Calculated properties

[HSE06 on r²SCAN geometries] underdense amorphous InGaZnO4 of density 5.53 g/cm³, O atom (bonded to 2 In and 1 Zn; 3.54 Å from the defect) at an O vacancy (charge 0; the missing O was bonded to 1 Ga and 3 Zn; nearest metals Zn at 1.7 Å, Ga at 1.8 Å, Zn at 2.2 Å, Zn at 3.3 Å and Zn at 3.5 Å) (remark: such values missed their lab check; a learned potential made the glass): nuclear quadrupole coupling constant C_Q of ¹⁷O = 5.10 MHz